First-principles data

BaCaTi2O6 in P4/mmm, +1% uniaxial strain along [001]
functional: PET-OMAD-S (machine-learned potential)
E(ε) − E(0): 0.967 meV per atom
uniaxial stress (tension positive): 2.546 GPa

Fe₈HoPb₃ in C2/c
functional: DFT-PBE
a: 6.958 angstrom
lattice parameter b: 15.92 angstrom
lattice constant c: 7.936 angstrom
conventional unit cell angle β: 114.5 deg

hexagonal Ge<sub>3</sub>P<sub>4</sub> in P6<sub>3</sub>/m, hexagonal
functional: DFT-PBEsol
cell volume per atom: 23.0 Å^3/atom

trigonal TiCrAlC in P3m1, trigonal, under 4 GPa
functional: SevenNet-l3i5 (machine-learned potential)
cell volume per atom: 12.1 Å^3/atom

rhombohedral LaBiFe<sub>2</sub>O<sub>6</sub> in R32, rhombohedral
functional: DFT-PBE
net magnetization: 0.65 μ_B/atom

orthorhombic Si<sub>2</sub>GeO<sub>6</sub> in C222, orthorhombic, (100)-plane biaxial strain: -1.5%
functional: DFT-PBE
computed band gap: 4.51 eV

orthorhombic YAlIn<sub>2</sub>N<sub>4</sub> in Pmm2, orthorhombic
functional: MACE-MPA-0 (machine-learned potential)
lowest optical phonon frequency at Γ (imaginary shown as negative): -327.8 cm-1

hexagonal Be<sub>2</sub>TaVB<sub>2</sub> in P-6m2, hexagonal
functional: DFT-PBEsol
computed band gap: 0.00 eV

monoclinic Zr<sub>2</sub>WMoS<sub>8</sub> in Pm, monoclinic, (001)-plane biaxial strain: +1%
functional: DFT (LDA)
near-Fermi-level density of states (DOS, window half-width ≈ 0.4 eV): 0.576 states/eV per atom

orthorhombic SrTaNO<sub>2</sub> in Pmm2, orthorhombic
functional: PET-MAD-S 1.6 (machine-learned potential)
cell volume per atom: 13.2 Å^3/atom

hexagonal close-packed Mo
functional: DFT-r2SCAN
near-Fermi-level density of states (DOS, window half-width ≈ 0.2 eV): 1.167 states/eV per atom
average v<sub>F</sub>: 5.408 10⁵ m/s
energy relative to the body-centred cubic (bcc) structure: 500.5 meV per atom

orthorhombic BaSrRu<sub>2</sub>O<sub>6</sub> in Amm2, orthorhombic
functional: MACE-MPA-0 (machine-learned potential)
bulk modulus B<sub>0</sub>: 144 GPa